First-principles data

Q: What does r²SCAN+rVV10 give for a free-standing HfO2 slab (parent phase: polar orthorhombic Pca21, orientation: (100), cation layers: 6) (polar axis c, 1×2 cell, bare, doped with 1 N for O and 1 F for O per 51 Å² cell, dopants in the middle layers) (remark: not checked against measurements; the doped film is only metastable)?
A: The average cation coordination of F is 3, the mean F–ligand bond length is 2.230 Å, the average Bader charge of F is -0.80 e, the average cation coordination of N is 4, the mean N–ligand bond length is 2.140 Å and the average Bader charge of N is -1.69 e.